We ran DFT-HSE06 on Te_O in bixbyite indium sesquioxide (net spin moment: 1 μB for charge +5, 0 μB for charge +4) (remark: one charge is never the lowest (negative U); it has rearranged away from the named sites; an unsure charge correction) and found that its generalized coordinate change ΔQ, charge states +5/+4 is 2.84 amu^½ Å and its ΔR_max between charge states +5 and +4 is 0.21 Å.
When a nearest-neighbor H_i–C_i pair in 4H-carborundum in P63mc, no. 186 (net spin moment: 0 μB for charge +1, 1 μB for charge 0) is calculated with DFT-r2SCAN, the generalized coordinate change ΔQ, charge states +1/0 is 0.68 amu^½ Å and the ΔR_max between charge states +1 and 0 is 0.06 Å.
We ran HISS on a nearest-neighbor N_i–Sc_Ga pair in wurtzite gallium(III) nitride in P63mc, no. 186 (net spin moment: 1 μB for charge 0, 0 μB for charge -1) and found that its generalized coordinate change ΔQ, charge states 0/-1 is 3.51 amu^½ Å and its ΔR_max between charge states 0 and -1 is 0.57 Å.
When a nearest-neighbor Ti_Si–C_Si pair in β-trisilicon tetranitride in P63/m, no. 176 (total magnetic moment 0 μB for q = -2 and 1 μB for q = -3, metastable configuration at q = -3) is calculated with DD-r2SCAN (remark: the spin is unsure), the generalized coordinate change ΔQ, charge states -2/-3 is 1.38 amu^½ Å and the ΔR_max between charge states -2 and -3 is 0.18 Å.
When Ta on Al's site in wurtzite AlN in P63mc (net spin 2 μB at charge 0 and 3 μB at charge -1) is calculated with DD-r2SCAN, the generalized coordinate change ΔQ, charge states 0/-1 is 5.10 amu^½ Å and the ΔR_max between charge states 0 and -1 is 0.34 Å.
When a nearest-neighbor Vac_O–F_O pair in alpha-aluminium oxide (total magnetic moment 0 μB for q = +1 and 1 μB for q = 0, metastable configuration at q = +1) is calculated with HISS, the generalized coordinate change ΔQ, charge states +1/0 is 2.92 amu^½ Å and the ΔR_max between charge states +1 and 0 is 0.42 Å.
When a nearest-neighbor Li_i–Ti_Hf pair in monoclinic hafnium dioxide in P21/c, no. 14 (net spin moment: 1 μB for charge 0, 2 μB for charge -1) is calculated with HISS, the generalized coordinate change ΔQ, charge states 0/-1 is 1.60 amu^½ Å and the ΔR_max between charge states 0 and -1 is 0.18 Å.
When C on O's site next to interstitial Li in α-quartz SiO2 in P3221 (net spin 1 μB at charge +2 and 2 μB at charge +1, in a metastable form at charge +1) is calculated with HISS (remark: one charge is never the lowest (negative U); the pair isn't bound at some charges), the generalized coordinate change ΔQ, charge states +2/+1 is 9.30 amu^½ Å and the ΔR_max between charge states +2 and +1 is 1.07 Å.
When Mg on Zn's site next to N on O's site in InGaZnO4 in P2/m (with its cations ordered, on the O site with 2 Ga + 2 Zn neighbours at a mean 2.03 Å, net spin 1 μB at charge +2 and 0 μB at charge +1, in a metastable form at charge +2) is calculated with DFT-r2SCAN (remark: one charge is never the lowest (negative U); the pair isn't bound at some charges), the generalized coordinate change ΔQ, charge states +2/+1 is 2.68 amu^½ Å and the ΔR_max between charge states +2 and +1 is 0.19 Å.
When a nearest-neighbor C_i–Al_Si pair in diamond cubic elemental silicon (total magnetic moment 0 μB for q = +1 and 1 μB for q = 0, metastable configuration at q = +1) is calculated with DFT-r2SCAN (remark: the same atoms are lower as another defect; one charge would lose its carrier to a band), the generalized coordinate change ΔQ, charge states +1/0 is 1.02 amu^½ Å and the ΔR_max between charge states +1 and 0 is 0.12 Å.
When Ti_Zr in baddeleyite (zirconium oxide) (net spin moment: 0 μB for charge 0, 1 μB for charge -1) is calculated with HISS, the generalized coordinate change ΔQ, charge states 0/-1 is 1.57 amu^½ Å and the ΔR_max between charge states 0 and -1 is 0.15 Å.
When Cu_Ga in zinc-blende gallium(III) arsenide in F-43m, no. 216 (net spin moment: 1 μB for charge -1, 0 μB for charge -2) is calculated with DD-r2SCAN, the generalized coordinate change ΔQ, charge states -1/-2 is 1.76 amu^½ Å and the ΔR_max between charge states -1 and -2 is 0.06 Å.